Simulation summary

r2SCAN+U+rVV10 predicts that TiVO4 (C2/m) has a bulk modulus of 187 GPa.
r2SCAN gives La2Ce3N6 (No. 12) a bulk modulus of 106 GPa.
r2SCAN predicts that Y2BiScS6 (No. 73) has a bulk modulus of 66 GPa.
r2SCAN predicts that Ni2GaSi3 (No. 115) has a bulk modulus of 163 GPa.